Crystal; Case; Method; Remark; (0/-1) charge transition level above the VBM of In₀.₅Ga₀.₅As [eV]
As dangling bond (backed by one As, one Ga and one In) with added F near the interface of Al2O3 on As-terminated In0.5Ga0.5As(001); 0.9 Å deep in In₀.₅Ga₀.₅As, interface 1, top As-terminated In₀.₅Ga₀.₅As(001)/Al₂O₃ interface; HISS; "one site in one model; one charge is only metastable; a lower structure may be missing; the passivant doesn't stay bonded at the defect; the defect moves or rebonds away from this site; the same calculation in HSE06 missed its lab check"; -0.03